First-principles data

formula  symmetry  experiment  functional  formation energy [eV per atom]
SrYTi2O6  Pc  -  r2SCAN+U  -3.50
LiZrSe2  I41/amd  -  DFT-PBEsol  -1.34
Fe2ZnAl3  C2  -  DFT-r2SCAN  -0.11
LiAlSiS4  Pc  -  DFT-r2SCAN  -1.15
Ca4ZrN3  P21/m  -  DFT-r2SCAN  -1.17
ZrI2  P63/mmc  ZrI2 (phase not stated): formation enthalpy = -259 kJ/mol (298 K)  r2SCAN+D4  -1.02
InGa3S5  P21  -  r2SCAN+rVV10  -0.73
MoRe2B6  R-3m  -  DFT-r2SCAN  -0.44